Calculated properties

We ran LDA on magnesium tin oxide (MgSnO2) (space group P4mm) and found that its volume is 17 Å³ per atom.
When lanthanum scandium arsenide (La3Sc2As5) (space group C2/m) (pressure: 6 GPa) is calculated with PBEsol, the volume is 23 Å³ per atom.
We ran PBE on SnSi3C4 (space group Amm2) (under uniaxial strain of -0.8% in the [100] direction) and found that its hole mass (harmonic mean over directions) is 0.468 m_e.
We ran PET-OMat-S (machine-learned potential) on magnesium cadmium zinc selenide (MgCd2ZnSe4) (space group I-4) ((001) biaxial strain, ε = +2.4%) and found that its energy relative to the unstrained cell is 4.901 meV/atom and its mean in-plane stress, positive in tension is 1.170 GPa.
We ran PET-OMat-S (machine-learned potential) on LaB2 (space group I4/mmm) and found that its volume is 19 Å³ per atom.
We ran PBE+rVV10L on TiTaO4 (space group Cmmm) and found that its magnetic moment is 0.1 μB per atom.
We ran PET-OMat-S (machine-learned potential) on the Re-Pt-Ni compound RePt2Ni (space group P4/mmm) and found that its bulk modulus is 282 GPa.
We ran PBE on lanthanum bismuth gallium oxide (LaBiGa2O6) (space group R3) and found that its static dielectric constant is 43.
When In2GeSiO7 (space group Cm) ((001)-plane biaxial strain: +3.6%, cell clamped out of plane) is calculated with PBE, the calculated smallest direct gap is 1.601 eV.
When HfZrNb2O8 (space group Amm2) is calculated with r2SCAN, the density is 7.453 g/cm³, the mean distance to the nearest neighbour is 2.045 Å, the lattice constant a is 3.565 Å, the lattice constant b is 7.129 Å, the lattice constant c is 10.23 Å and the mean distance from the Nb site to its 4 nearest neighbours is 2.036 Å.
We ran SCAN on Zr3CN2 (space group P-3m1) and found that its calculated band gap is 0.0 eV.
When Si3H (space group P-3m1) ((0001) biaxial strain, ε = -1%) is calculated with PBEsol0, the calculated smallest direct gap is 3.009 eV.